## the gas-phase ion-pair formation e⁻ + Si(OH)(OMe)3 → Si(OH)(OMe)2⁺ + OCH3⁻ + e⁻
PBE0-D3(BJ)//ωB97X-D3(BJ) results
remark: not checked against measurements
thermochemical onset at 0 K: 9.99 eV

## RuCp2–O₃–H₂ thermal Ru ALD process on Ru(10-15), doses: 10 Pa for 2 s then 100 Pa for 10 s then 100 Pa for 10 s, with 5 s purges
a mean-field microkinetic model on r2SCAN+rVV10//rev-vdW-DF2 (worse than guessing on published processes) results
remark: this model missed its lab check; every site acts as a step edge in the model; the precursor already loosens a ligand as it lands; the model has no sink for the precursor's carbon, so any that stays limits growth; self-limited growth
net number of Ru atoms deposited per unit area per cycle at 200 °C: 1.7 atoms/nm²
net number of Ru atoms deposited per unit area per cycle at 300 °C: 1.7 atoms/nm²
net number of Ru atoms deposited per unit area per cycle at 400 °C: 1.8 atoms/nm²

## α-quartz silicon dioxide, F_{O}–V_{O} center, charge +1
r2SCAN results
remark: such values missed their lab check; the frozen core may make Si's shifts 10 to 20% too large
initial-state Si 2p core-level binding energy shift relative to the pristine crystal for an atom 0.8 Å from the defect center: 1.88 eV
initial-state Si 2p core-level binding energy shift relative to the pristine crystal for an atom 2.2 Å from the defect center: 1.07 eV
initial-state Si 2p core-level binding energy shift relative to the pristine crystal for an atom 2.8 Å from the defect center: 2.00 eV
initial-state Si 2p core-level binding energy shift relative to the pristine crystal for an atom 3.6 Å from the defect center: 0.89 eV

## single Cu adatom on 3% biaxially tensile-strained Ta(110)
r2SCAN+rVV10 results
remark: not checked against measurements; the program warned about an electronic state
hopping barrier along the easiest diffusion direction: 0.340 eV

## zinc blende gallium(III) arsenide, V_{As}–V_{Ga} center, charge -1, spin 1/2, about Cs symmetry, nucleus: Ga with 4 As at 2.46 Å, 4.03 Å from the atom with the most spin, mean of 2 alike
PBEsol on HSE06 geometries results
remark: this charge is never the stable one
Voronoi spin population of the atom: 0.017 electrons

## amorphous Si₂N₂O slab bearing NH₂ (1.7 nm⁻²), OH (3.4 nm⁻²) and NH (3.4 nm⁻²), reaction O-H* + AsH3 → O-AsH2* + H2, 1.18 nm² cell
r2SCAN+rVV10 results
remark: its edge-sharing tetrahedra may be unusually reactive; one patch of a glass that a learned potential made; the slab has a lower form
bond distance of the new As-O bond in the final state: 1.80 Å

## L12 NaPb₃, r2SCAN structure
LAK + Boltzmann transport with a constant relaxation time results
remark: the same calculation in r2SCAN missed its lab check on Hall coefficients for a constant mean free path
normal Hall coefficient at 295 K (low field, negative for n-type conduction): -1.10 ×10⁻¹⁰ m³/C

## free-standing 2H-WSe₂ monolayer containing Ta_W beside V_Se
rev-vdW-DF2 results
remark: a carrier spreads over the cell; not checked against measurements
binding energy E_b for neutral pair from neutral constituents (positive means attraction): 0.05 eV